Q: What does r2SCAN+rVV10 give for technetium-doped 2H-MoSe2 (P63/mmc) at a doping level of 6.7×10²⁰ atoms/cm³ (4.17% Mo-site substitution) (bulk layered crystal, periodic array of neutral dopants, at the undoped r2SCAN+rVV10 lattice, second-lowest competing form, site symmetry -6m2) (remark: not checked against measurements)?
A: The energy relative to the favoured configuration with site symmetry mm2 is 0.08 eV, the mean nearest-neighbour distance of technetium is 2.508 Å and the Tc offset from the regular lattice position is 0.00 Å.